## Ni2Cu2AlIn2 (Amm2)
optPBE-vdW results
N(E) within ~0.4 eV of EF: 0.383 states/eV per atom

## HfNb2V3N6 (P3m1)
r2SCAN+SOC results
N(E) within ~0.4 eV of EF: 0.350 states/eV per atom

## Cu3AlS4 (I-42m), point defect Te_S, site fraction 1/16
DFT (PBEsol) results
N(E) within ~0.4 eV of EF: 0.585 states/eV per atom

## ScCuGe (P-62m), point defect In_Ge (next to 6 Cu and 3 Sc), with 11.1% indium
HISS results
N(E) within ~0.4 eV of EF: 0.167 states/eV per atom